According to HISS, a silicon dangling bond with three oxygen back bonds near the interface between SiO2 and Si(001) (model 3) (3.6 Å into the amorphous SiO2 from interface 2, total charge 0, reaction: Si-H + NH3 → Si-NH2 + H2) (remark: one path at one site in one model; an end point may not be fully relaxed; the reactants have a lower arrangement; not checked against measurements) has an energy of the initial state relative to the neutral passivated site alone and NH3 in the gas of 0.15 eV.